Simulation summary

- monoclinic (P21/c) Hf0.5Zr0.5O2 where Y and Ge occupy 6.25% and 3.12% of the cation sites and compensating vacancies occupy 1.56% of the O sites, zero pressure, one Zr15Hf14Y2GeO63 SQS: r²SCAN ε_r^S (static, mean) 18.6, lowest principal low-frequency permittivity at constant strain, electronic plus ionic 15.8, median principal value of the static relative permittivity tensor, constant strain 19.3, maximum principal static dielectric constant, strain-clamped 20.9